Computed values

Task: estimate the DD-r2SCAN result for an interstitial copper atom complexed with a substitutional zinc atom (Cuᵢ–Zn_Si) in diamond cubic Si (most favourable atomic arrangement for each defect charge) (remark: the spin is unsure).
Answer: lowest principal value of the force dipole tensor at defect charge q = +1, Fermi level at the top of the valence band (positive when it dilates the crystal) 1.5 eV, middle of the three eigenvalues of the elastic dipole P, charge state q = +1, Fermi level pinned at the VBM, P > 0 for expansion 1.5 eV and highest principal component of the elastic dipole tensor, P_max (charge state +1, Fermi level at the valence band maximum, positive for expansion of the host) 11.4 eV

Task: estimate the r2SCAN-D4//ωB97X-D3(BJ) result for the gas-phase dissociation HfHF3 → HfHF2 + F (remark: not checked against measurements).
Answer: bond dissociation energy at 0 K 7.11 eV